Simulation summary

1. Y6PTe3Se2 (C2/m, #12): r2SCAN+rVV10 elastic constant (C44) 59.6 GPa, elastic constant (C55) 59.4 GPa, elastic constant (C66) 41.9 GPa, elastic constant (C15) -23.4 GPa, elastic constant (C25) 23.5 GPa, elastic constant (C35) 0.7 GPa